We ran hybrid DFT (HSE06) on HgMnTeO6 [P-31c] and found that its calculated least direct gap is 3.13 eV.
We ran r²SCAN+U+rVV10 on triclinic Li4Cr5F30 [P-1] and found that its formation energy is -2.46 eV/atom.
When orthorhombic Ru4Ga3Ge(001) [Pmmm] is calculated with RPA, on RPBE's structures, the adsorption energy of CO in the RPA is -1.77 eV.
When triclinic (As4SeS2)(As4S3) [P1] is calculated with an optimally tuned hybrid with spin-orbit coupling, the calculated band gap is 3.19 eV.
When trigonal Ba6SrNi2W3O18 [P-3m1] is calculated with hybrid DFT (HSE06), the calculated least direct gap is 4.45 eV.
When trigonal TaSbO4F2 [P-3m1] is calculated with DFT (r2SCAN), the shear modulus is 43 GPa and the Young's modulus is 103 GPa.
When rhombohedral CsTlMgSnO4 [R3c] is calculated with DFT (r2SCAN), the net magnetic moment is 0.00 μB/atom.
We ran DFT (r2SCAN) on A15 Ta3Au [Pm-3n] and found that its mean surface energy of the equilibrium shape is 2.46 J/m², its flatness of the equilibrium shape is 1, its elongation of the equilibrium shape is 1, its sphericity of the equilibrium shape is 0.97 and its formation energy of a 5 nm particle is 0.275 eV per atom.
We ran DFT (r2SCAN) on Zn3In3N4 [R3m] and found that its volume is 16.2 Å³/atom.
We ran hybrid DFT (HSE06) on monoclinic AcTaO4 [P21/c] and found that its calculated band gap is 5.16 eV.
We ran DFT (r2SCAN) on the (10-11) surface of Ba4Ag3Si20 [R3c] and found that its surface energy is 0.88 J/m2.
When rhombohedral CsSc2ThAsTe3 [R3m] is calculated with DFT (r2SCAN), the bulk modulus is 48 GPa.